When Ba2Ni2In (R-3m) (at 2 GPa) is calculated with PBEsol, the lowest q = 0 optical phonon frequency ν_opt (minus sign if imaginary) is 32.46 cm-1. We ran r²SCAN on BaSrCa₂Sb₂O (I4mm, No. 107) ((001)-plane biaxial strain: -3.6%) and found that its lowest q = 0 optical phonon frequency ν_opt (minus sign if imaginary) is 64.71 cm-1. We ran rigid-ion Morse (force field) on ordered Mg₀.₇₅Zn₀.₂₅O (C2/m, No. 12) ((010)-plane biaxial strain: -1.6%) and found that its total energy per atom referenced to zero strain is 5.462 meV per atom and its mean in-plane normal stress in the tension-positive convention is -5.923 GPa. When TaZrWMo (P4mm, No. 99) is calculated with LDA, the average DOS within approximately ±0.2 eV of the Fermi level is 1.115 states/eV per atom and the Fermi velocity averaged over the Fermi surface is 5.014 10⁵ m/s. When YAlH₆ (R-3m, No. 166) is calculated with PET-MAD-S 1.6 (machine-learned potential) (remark: without LO-TO splitting), the highest optical phonon frequency at Γ is 1752 cm-1. We ran r²SCAN on Zr4Nb4SnGe3 (Amm2) and found that its formation energy is -0.68 eV per atom. We ran GFN1-xTB (tight binding) on InAl2As3 (Imm2) (-3.6% biaxial strain in the (001) plane, other dimensions held) and found that its lowest q = 0 optical phonon frequency ν_opt (minus sign if imaginary) is -52.17 cm-1. We ran r²SCAN on CaIrZn (Imma, No. 74) and found that its volumetric mass density is 9.241 g/cc, its average nearest-neighbor distance ⟨d_NN⟩ is 2.759 Å, its cell parameter a is 5.243 Å, its unit cell dimension b is 5.608 Å, its lattice constant c is 7.277 Å and its ⟨d_NN⟩ (Ir site, 6-fold coordination) is 2.698 Å. When ZrTa₂C₂ (Immm, No. 71) is calculated with HSEsol, the computed bandgap energy is 0.00 eV. We ran r²SCAN on RuCoGaGe (F-43m, No. 216) and found that its ρ(300 K) is 20.5 μΩ cm. When CsBi2F7 (Cmmm) (-0.75% uniaxial strain along [001]) is calculated with PET-MAD-S 1.6 (machine-learned potential), the total energy per atom referenced to zero strain is 0.456 meV per atom and the uniaxial stress (tension positive) is -0.949 GPa. We ran HSEsol on TiTaCN (P31m, No. 157) (constrained to the VTaCN lattice) and found that its average DOS within approximately ±0.4 eV of the Fermi level is 0.279 states/eV per atom.